First-principles data

tetragonal MgLiCuSnS4 in I-4, ε_biax = +3% in the (001) plane / HSE06 / calculated Eg (direct): 2.109 eV / ΔE vs. the undeformed cell: 7.352 meV per atom / mean biaxial stress (tension positive): 1.787 GPa
hexagonal ordered W0.5Mo0.5S2 in P-6m2, -3% [11-20] uniaxial strain / BEEF-vdW / ΔE vs. the undeformed cell: 11.97 meV per atom / uniaxial stress σ (positive in tension): -6.635 GPa